[PBEsol] HfGeW₂Si₂ [Amm2]: ΔEf = -0.01 eV atom⁻¹
[PBEsol] CrWZrC [P6̄m2]: ΔEf = 0.02 eV atom⁻¹
[PBEsol] Cs2PbCrCl6 [Fm-3m], spins ferromagnetic: ΔEf = -1.48 eV atom⁻¹
[PBEsol] Zr₂HfSe₆ [P3̄m1]: ΔEf = -1.03 eV atom⁻¹
[WC] VNb₃C₃ [R3m] (remark: doubtful: it includes the strain energy of another functional's geometry): ΔEf = -0.61 eV atom⁻¹
[rMS-RPBEl] AuAsTe [C2/c] (remark: doubtful: it includes the strain energy of another functional's geometry): ΔEf = -0.09 eV atom⁻¹
[r2SCAN-L] kotulskite (PdTe) [P6₃/mmc]: ΔEf = -0.32 eV atom⁻¹ [observed: formation enthalpy = -39 kJ/mol (298 K)]
[r²SCAN] Mo₃As [Pm3̄n]: ΔEf = -0.02 eV atom⁻¹
[PET-OMat-S (machine-learned potential)] SnW₃ [Pm3̄n]: ΔEf = 0.39 eV atom⁻¹
[r²SCAN] Sn₂Ge₃Te₅ [Immm]: ΔEf = -0.09 eV atom⁻¹
[RPA@r2SCAN] SnTe₂ [P6₃mc]: ΔEf = -0.13 eV atom⁻¹
[MACE-MPA-0 (machine-learned potential)] Sc5Ag4Sn [P4/mmm]: ΔEf = -0.34 eV atom⁻¹